{"formula": "AlB₄N₅", "sg": "Imm2, No. 44", "case": "at 3 GPa", "xc": "PET-OMat-S (machine-learned potential)", "volume [Å³ per atom]": 6.7}